DFT results

Crystal & Symmetry & Case & Functional & Remark & Result \\
\hline
InGaZnO₄ (IGZO) & #10 & lithium-tin pair (Li_Zn–Sn_Ga), Ga and Zn ordered in rows, charge +1, spin 1/2, about C1 symmetry, nucleus: Ga with 5 O at 1.86 to 2.10 Å, 1.98 Å from the atom with the most spin & DD-PBE0 on HSE06 geometries & the isotropic part lacks core polarization & Fermi contact term for ⁶⁹Ga -63.8 MHz; anisotropic part (A∥ − a_iso)/2 of the ⁶⁹Ga hyperfine interaction -1.05 MHz \\
Ta & P42/mnm & C trapped at a vacancy, the lowest of the inequivalent Ta sites, C next to 7 Ta, host Ta displaced off the lattice sites, including the vacancy's formation, C taken from diamond & RPBE on rescaled r2SCAN geometries & not checked against measurements & dissolution energy neglecting zero-point vibrations 1.87 eV \\
pristine (0001) facet of α-phase Al₂O₃ & - & F atom (bonded to C; one of 4 alike) of intact adsorbed hexafluoroacetylacetone (enol), coverage 0.73 × 10¹⁴ cm⁻² & HSE06 ΔSCF on r2SCAN+rVV10 geometries & not checked against measurements; at best metastable, as a reacted form is lower; a bond of the surface opens & core-level F 1s binding-energy shift (relative to F bonded to C in gaseous Hhfac, a weighted mean over 5 such atoms) -0.36 eV \\
shorted metal-ferroelectric-metal structure of Pca2_1 Hf₀.₅Zr₀.₅O₂(001) with Ti-terminated TiN(111) as top and bottom electrodes & - & 8 cation planes thick, ordered alloy, rock-salt TiN strained to fit the film, abrupt single-domain model, polarization counted from cubic fluorite, with 1/2 N added for each outermost cation at its top interface & LDA on r2SCAN+rVV10 geometries & not checked against measurements; a band edge is near the Fermi level in r2SCAN+rVV10, so carriers may spill into the film; electrons in the film probably pin an interface's barrier; such voltages were far off in lab checks, mostly with the wrong sign & built-in bias from the top-minus-bottom electron barrier difference at zero electric displacement 0.17 V \\
SiO₂/Si₃N₄ & - & N atom (bonded to 2 Si at 1.73 to 1.76 Å and 1 P at 1.76 Å; bonded to the added P; 1.9 Å into the amorphous Si3N4 from the interface) at a Si dangling bond (backed by three N) with P in place of the Si (charge 0; 2.1 Å into the amorphous Si3N4 from the interface) in a stack & PBEsol ΔSCF on HSE06 geometries & atoms' shifts narrowly missed their lab check; one small model of the interface & N 1s CLS vs. the same atom with the defect absent 0.01 eV; initial-state part of the defect-induced N 1s BE shift (same atom, with vs. without the defect) 0.19 eV; core-hole screening contribution to the N 1s shift with respect to the same atom in the absence of the defect -0.18 eV \\
gallium zinc oxide (amorphous, 1 Ga per 5 Zn) & - & O atom (bonded to 4 Zn; 3.42 Å from the defect) at an O vacancy holding one H (charge -1; as H on metal; the missing O was bonded to 4 Zn; nearest metals Zn at 1.6 Å, Zn at 1.8 Å, Zn at 2.1 Å, Zn at 2.3 Å and Zn at 3.1 Å) & LAK on r2SCAN geometries & such values missed their lab check; a learned potential made the glass; it may ionize in a larger cell; metals trap two of the electrons, and in HSE06 such forms are almost never as stable as charge +1 & nuclear quadrupole coupling constant C_Q of ¹⁷O 2.33 MHz \\
α-quartz SiO2(0001) with 9.7 geminal silanols per nm² & - & etch step (*O)2SiCl2 + HCl(g) → (*O)SiCl3 + *OH (HCl breaking the Si-O back bond), 1.44 nm² cell & HSE06-D3(BJ)//r2SCAN+rVV10 & - & theoretical pre-reaction bandgap of the thin slab with surface states 7.43 eV; highest occupied orbital energy of the initial slab on the absolute vacuum scale -9.07 eV; lowest unoccupied level of the slab relative to the vacuum level before reaction -1.65 eV; theoretical electronic gap of the thin slab model with surface-bound products, counting surface states 7.28 eV \\
Nb₄N₃ & #139 & gallium dopant on a niobium site, most favorable crystallographically distinct site, rich conditions limited only by the pure elements or spontaneous vacancies, no other intermetallics or compounds included & RPBE on r2SCAN geometries & not checked against measurements & solution energy of Ga under Nb-rich conditions, relative to bulk Ga 2.46 eV; solution energy of Ga under N-rich conditions, relative to bulk Ga 1.09 eV \\
Hf_In near the a-HfO₂/a-In₃GaZn₂O₈ interface & - & a-In₃GaZn₂O₈ side, 2.4 Å from interface 1, site with 6 O nearest neighbors & TASK & one site in one model; shallow levels aren't counted & stable charge q between the valence and conduction band edges of a-In₃GaZn₂O₈ 1 e \\
gallium zinc oxide (amorphous, 1 Ga per 2 Zn) & - & Zn atom (bonded to 4 O at 1.90 to 2.02 Å), quenched structure 6, no defects & r2SCAN with semicore states & such values missed their lab check; a learned potential made the glass & ⁶⁷Zn quadrupole coupling C_Q (eQV_zz/h) 31.2 MHz \\
β-Si₃N₄(0001) with surface densities of 6.0 nm⁻² for NH₂ and 6.0 nm⁻² for NH & - & band of the Si-N stretch of NH2 bonded to Si (one mode per cell) at the reacting site after the step N-H* + SiMe3Cl → N-SiMe2Cl* + CH4, 1.5 nm² per periodic cell & r2SCAN+rVV10 & the product may have lower forms & avg. bond length (stretching bonds) 1.723 Å; bond-parallel Cartesian force constant k∥ between the two bonded atoms 20.5 eV/Å² \\
amorphous phase of In-Ga-Zn-O with 2:1:3 cation stoichiometry & - & quenched structure 3, no defects & r2SCAN ΔSCF & such values missed their lab check; a learned potential made the glass & avg. O 1s − In 3d BE separation shift (sample minus In₂O₃ crystal) 0.12 eV; shift in mean XPS binding energy difference (O 1s − Ga 2p), referenced to crystalline β-phase Ga₂O₃ -0.28 eV; avg. O 1s − Zn 2p BE separation shift (sample minus ZnO crystal) -0.35 eV \\